At the PBEsol level, layered hexagonal (held flat) ZnO with Cd on 25% of the cation sites (clamped to the wurtzite phase's (0001) plane at 0% biaxial strain, one quasi-random Zn36Cd12O48 cell) (remark: not checked against measurements) shows a lattice constant a of 3.321 angstrom and a c-axis lattice constant of 5.084 angstrom.